compound & symmetry & case & functional & remark & average electron effective mass [m_0] \\
\hline
trigonal PdKCsSi$_{2}$ & P3m1 & constrained to the CsRbPdSi$_{2}$ lattice & r2SCAN & - & 0.34 \\
CaMnCl6 & R-3 & - & r2SCAN & - & 2.85 \\
triclinic C$_{14}$H$_{14}$N$_{4}$O$_{4}$ & P$\bar{1}$ & P = 4 GPa & r2SCAN+D3(BJ) & doubtful & 2.13 \\
CO2-III & Cmce & at 2 GPa & PBEsol+D3 & - & 1.35 \\
tetragonal MnK$_{2}$Cl$_{4}$Br$_{2}$ & I4/mmm & uniaxial strain ∥ [001]: +2.4% & r2SCAN & - & 0.68 \\
monoclinic C$_{14}$H$_{24}$Ge$_{2}$ & C2/m & - & HSE06+D3 & doubtful & 2.39 \\
monoclinic ordered Mg$_{0.125}$Zn$_{0.875}$O & Cm & ε$_{biax}$ = -1.6% in the (100) plane & vdW-DF-C09 & - & 0.19 \\
hexagonal boron iodide & P6$_{3}$/m & P = 4 GPa & r2SCAN & - & 0.89 \\
cubic xenon & Im$\bar{3}$m & P = 2 GPa & LDA+SOC & - & 0.32 \\
monoclinic zirconium trisulfide & P2$_{1}$/m & uniaxial strain ∥ [001]: -2.25% & rev-vdW-DF2 & doubtful: two programs disagree under rev-vdW-DF2 & 0.81 \\
rhombohedral WTl$_{3}$O$_{3}$F$_{3}$ & R3 & P = 2 GPa & HSE06 & - & 0.63 \\
rhombohedral potassium niobium oxide & - & applied [11$\bar{2}$0]–[1$\bar{1}$00] shear of +2.25% & r2SCAN & - & 0.67 \\
orthorhombic C$_{6}$H$_{3}$I$_{3}$ & P2$_{1}$2$_{1}$2$_{1}$ & P = 1.5 GPa & r2SCAN+D3(BJ) & doubtful & 1.92 \\
In2CN2O2 & P63/mmc & - & HSE06 & - & 0.42 \\
trigonal YGeTaO$_{6}$ & P$\bar{3}$1m & - & BLYP & - & 1.99 \\
PbZrO3 & R-3c & +3% shear strain between [1-100] and [0001] & PBEsol & - & 0.35 \\
rhombohedral AlInZn$_{3}$Se$_{6}$ & R3 & ε$_{biax}$ = -1.5% in the (0001) plane & LDA & - & 0.12 \\
MgGaF5 & C2/c & -2.4% biaxial strain in the (100) plane & HSE06 & - & 0.56 \\
cesium silver bismuth chloride double perovskite & Fm$\bar{3}$m & ε$_{biax}$ = -0.75% in the (001) plane & PBEsol & - & 0.37 \\
Sb$_{2}$SeS$_{2}$ & - & nanosheet, both in-plane lattice constants changed by -1.5% & PBEsol & - & 0.19 \\
trigonal Sn$_{2}$As$_{2}$Te$_{5}$ & P$\bar{3}$m1 & - & TASK & doubtful: the gap is so narrow that the bands may be inverted & 0.06 \\
orthorhombic C$_{6}$H$_{2}$F$_{2}$N$_{2}$O & P2$_{1}$2$_{1}$2$_{1}$ & - & r2SCAN+D3(BJ) & doubtful & 4.20 \\
tetragonal C$_{5}$H$_{12}$O$_{4}$ & I$\bar{4}$ & P = 8 GPa & MS-B86bl & - & 0.79 \\
monoclinic ruthenium(VIII) oxide & C2/c & ε$_{biax}$ = +1% in the (001) plane & rev-vdW-DF2 & - & 2.43 \\